rSCAN run on Mg2Cu (space group Fm-3m, #225), lattice fixed to that of Mg2Ni finished: density of electronic states g(E) within roughly 0.2 eV on either side of the Fermi level = 0.433 states/eV per atom, mean magnitude of the group velocity on the Fermi surface = 10.06 10⁵ m/s